Simulation summary

Compound & Symmetry & Case & Theory & Remark & Result \\
\hline
pristine NiAl (110) facet & - & C atom (bonded to 3 H and O) of intact adsorbed MeOH, surface coverage 1.08 nm⁻² & PBEsol ΔSCF on r2SCAN+rVV10 geometries & its lab check passed, but had no case like this & binding energy E$_{b}$ of the carbon 1s level with respect to the Fermi energy after calibration to one experimental line 286.72 eV \\
beta-silicon nitride & - & Sb-for-N substitution ($\mathrm{Sb_{N}}$), nitrogen site having 3 silicon neighbours, mean distance 1.74 Å, excess of spin-up over spin-down worth 0 μB at charge +4 and 1 μB at charge +3 & r2SCAN & it has rearranged away from the named sites; an unsure charge correction; one charge would lose its carrier to a band; such energies were too low in their lab check & vertical emission energy for radiative electron capture at charge state +4 4.70 eV; E$_{abs}$ for hole photoemission to the valence band from q = +4 (vertical) 0.29 eV \\
aqueous Si-N scission with F⁻ as the etching species (Si(NH$_{2}$)$_{3}$-N(CH$_{3}$)$_{2}$ cluster for SiCN) & - & associative pathway, 3 additional explicit waters, etchant concentration 1 mol/L & r2SCAN-D4/SMD//B3LYP-D4 & this method missed its lab check; ωB97M-V's Si-N barriers are far below those from measured etch rates & Gibbs free energy of activation ΔG‡ at 25 °C for the greatest climb from the reactants or any previously reached minimum 64.7 kJ/mol; log10 of the pseudo-first-order Eyring rate constant per bond in s⁻¹ at 25 °C and 1 mol/L etchant 1.5 \\
SiH$_{4}$ adsorbed on the Ti-precovered Si-terminated C54-TiSi$_{2}$(111) surface (17.6 Ti/nm²) & - & 1.36 nm² surface supercell & rev-vdW-DF2 & this method missed its lab check on clean surfaces; an adsorbed state may be short-lived; it may split as it lands & E$_{ad}$ (negative = bound) -0.47 eV \\
alpha-quartz silica & - & Pd-for-Si substitution ($\mathrm{Pd_{Si}}$), lowest-energy configuration for each charge state & r2SCAN & the spin is unsure; not checked against measurements & (0/-) defect level above the top of the valence band 2.31 eV; rate of change with pressure of E$_{T}$ − E$_{V}$ for the (0/-1) level 65 meV/GPa; pressure dependence of the (0/-1) level depth below E$_{C}$, d(E$_{C}$ − E$_{T}$)/dP 28 meV/GPa \\
gas-phase dissociative electron attachment e⁻ + AcOEt → OEt⁻ + CH3CO & - & parent molecule: ethyl acetate & B2GP-PLYP-D3(BJ)//ωB97X-D3(BJ) & not checked against measurements & thermochemical threshold at 0 K 2.54 eV \\
α-alumina & #167 & Ge-vacancy pair ($\mathrm{Ge_{Al}}$–$\mathrm{V_{O}}$), charge -2, spin 1/2, about C1 symmetry, nucleus: O with 3 Al at 1.76 to 1.83 Å, 2.64 Å from the atom with the most spin & HSE06 & - & principal component of A(¹⁷O) with the smallest absolute value -47.3 MHz; ¹⁷O HFC principal value A$_{ii}$ (second largest in magnitude) -47.4 MHz; largest-magnitude principal value of the ¹⁷O hyperfine tensor -71.2 MHz; core-polarization contribution to the ¹⁷O isotropic hyperfine coupling constant 5.61 MHz \\
HfSiO4 & I41/amd & La on Hf's site, in its lowest form at each charge & r2SCAN & not checked against measurements & lowest principal value of the elastic dipole tensor for q = -1, E$_{F}$ = E$_{VBM}$ (positive = expansive) 26.5 eV; middle eigenvalue of the elastic dipole tensor, charge state -1, E$_{F}$ at the valence band maximum (positive for lattice expansion) 26.5 eV; largest elastic dipole eigenvalue at charge -1, Fermi energy at the valence-band maximum (positive if the lattice expands) 27.4 eV \\